{"compound": "hexagonal close-packed Al", "system": "(0001) biaxial strain, ε∥ = -2.4%, ε⊥ = 0", "method": "DFT (PBE)", "mean nearest-neighbour distance [Å]": 2.788, "distance from aluminum to the closest atom in its first coordination shell [Å]": 2.788, "distance from Al to its farthest first-shell neighbor [Å]": 2.850}
{"compound": "CsCl-type ZrRu", "system": "at 4 gigapascals", "method": "DFT (PBE)", "remark": "doubtful", "Fermi velocity averaged over the Fermi surface [10⁵ m/s]": 6.573}
{"compound": "Nb3V3Sn2", "space_group": "R32", "method": "DFT-LDA", "lowest ω_opt(Γ) (< 0 if imaginary) [cm-1]": 97.03}
{"compound": "Mo4S3Se5", "space_group": "Pm", "system": "-1% uniaxial strain along [100]", "method": "PET-OMAD-S+D3(BJ) (machine-learned potential)", "V/N [Å^3/atom]": 17.8}
{"compound": "LiGaI4", "system": "ultrathin sheet", "method": "AM05", "valence band maximum below the vacuum level [eV]": 5.78}
{"compound": "YAlO3", "space_group": "I4/mcm", "method": "DFT (PBE)", "remark": "doubtful", "reciprocal of the direction-averaged inverse hole effective mass [m0]": 2.165}
{"compound": "WSeTe", "space_group": "P6_3mc", "method": "optB88-vdW", "calculated minimum direct energy gap [eV]": 1.226}
{"compound": "LaLuO3", "space_group": "P3m1", "method": "r2SCAN meta-GGA", "reciprocal of the direction-averaged inverse hole effective mass [m0]": 1.230, "stiffness matrix element C11 [GPa]": 221.3, "stiffness matrix element C12 [GPa]": 152.4, "stiffness matrix element C13 [GPa]": 91.66, "stiffness matrix element C33 [GPa]": 162.9}